Within r2SCAN, interstitial Co in amorphous HfO2 (q = +1, average of the lowest-energy sites of the cells) (remark: this method missed its lab check; a learned potential made the glass) is found to have a dNN of Co of 1.93 Å.